Computed values

monoclinic PbCu4(SeO3)4Br2 (C2/c) | r2SCAN | effective mass of electrons along the crystallographic c axis 1.0 m₀
YPS4 (P21/c) | r2SCAN+rVV10 | m_e*[010] 1.2 m₀ | electron effective mass at 14° from the normal to the ab plane 1.2 m₀ | electron mass 14° off the a-axis 2.4 m₀
Nb4Rh5As5 (I-4) | r2SCAN | in-plane (ab) electron effective mass 0.91 m₀ | effective mass of electrons along the crystallographic c axis 0.35 m₀
orthorhombic NaPbMnO4 (Imma) | r2SCAN+U | m_e*[010] 0.35 m₀ | electron effective mass m_e* along the a direction 0.43 m₀ | effective mass of electrons along the crystallographic c axis 0.53 m₀
orthorhombic KYZnSe3 (Cmcm) | r2SCAN+rVV10 | electron effective mass m_e* along the a direction 0.30 m₀ | m_e*[010] 1.2 m₀ | effective mass of electrons along the crystallographic c axis 1.2 m₀
triclinic Pr2MoB2O9 (P-1) | r2SCAN | electron effective mass at 19° from the normal to the ac plane 11 m₀ | electron mass 14° off the a-axis 29 m₀
tetragonal Cs2TiBr4 (I4/mmm) | r2SCAN+U+rVV10 | in-plane (ab) electron effective mass 4.6 m₀ | effective mass of electrons along the crystallographic c axis 6.0 m₀
tetragonal Cs2PaI5Br (I4mm) | r2SCAN+rVV10 | in-plane (ab) electron effective mass 22 m₀ | effective mass of electrons along the crystallographic c axis 12 m₀